- ScInN2 (space group P4/mmm), -1.5% uniaxial strain along [100]: DFT (PBEsol) unit cell dimension c 4.632 Å, density 6.582 g cm⁻³, mean NN distance 2.262 Å, min. N–1NN distance 2.262 Å, longest center-to-vertex distance in the N coordination polyhedron 2.316 Å, average lateral strain 0.357 %
- ordered Cd0.2Zn0.8Se (space group I-4m2): DFT (PBE) enthalpy of formation -0.6 eV per atom
- Li4AuCuSb2 (space group R3m), +2% biaxial strain in the (0001) plane: DFT (PBEsol) atomic volume 17 A^3/atom
- AlNaTe2 (space group I4/mcm): PBE+D4 me* 0.28 m_0